Simulation summary

reaction Ru(cymene)(chd)(g) + 16 O2(g) → Ru(s) + 16 CO2(g) + 11 H2(g), chd: 1,3-cyclohexadiene, cymene: p-cymene / RPBE//rev-vdW-DF2 (remark: this method missed its lab check, putting depositions too far uphill) / electronic contribution to the reaction energy -61.58 eV / free energy of reaction, ΔGr, at 200 °C and a partial pressure of 1 bar for each gas -68.71 eV / free energy of reaction, ΔGr, at 300 °C and a partial pressure of 1 bar for each gas -69.86 eV / free energy of reaction, ΔGr, at 400 °C and a partial pressure of 1 bar for each gas -71.05 eV
reaction 3 MoO2I2(g) + SiH(CH3)3(g) → Mo(s) + 2 MoOI3(g) + SiO(g) + 3 CO(g) + 5 H2(g) / rev-vdW-DF2 (remark: this method missed its lab check, putting depositions too far uphill) / electronic contribution to the reaction energy 9.12 eV / free energy of reaction, ΔGr, at 200 °C and a partial pressure of 1 bar for each gas 3.61 eV / free energy of reaction, ΔGr, at 300 °C and a partial pressure of 1 bar for each gas 2.67 eV / free energy of reaction, ΔGr, at 400 °C and a partial pressure of 1 bar for each gas 1.72 eV